Calculated properties

Task: estimate the PBE result for HgMg2O3 (Cm).
Answer: electron effective mass m* 0.28 mₑ

Q: What does PBEsol give for Ga3AlAs4 (I-42m) (+1% uniaxial strain along [100])?
A: The electron effective mass m* is 0.05 mₑ.

Task: estimate the GLLB-SC result for a sheet of SnPtS4 (+1% uniaxial strain along a shortest lattice vector).
Answer: electron effective mass m* 0.55 mₑ

Task: estimate the PBE result for an isolated sheet of MoO3 (molybdic anhydride) (biaxially strained in plane by -1.5%) (remark: doubtful: the result may have an error that comes from the set-up or the analysis).
Answer: electron effective mass m* 0.53 mₑ

Q: What does PBE give for GeO6Ti2 (C222) (remark: doubtful)?
A: The electron effective mass m* is 1.58 mₑ.

Q: What does rSCAN give for K2O6SbTa (P4/mmm) ([110] axis strained by +3%, remaining dimensions unchanged)?
A: The electron effective mass m* is 0.24 mₑ.

Task: estimate the r2SCAN result for κ-aluminum(III) oxide (+2.4% (010) biaxial strain, out-of-plane dimension fixed).
Answer: electron effective mass m* 0.37 mₑ

Q: What does PBEsol give for ordered Cd0.6Zn0.4O (R-3m) (lattice fixed to that of Mg3Zn2O5)?
A: The electron effective mass m* is 0.21 mₑ.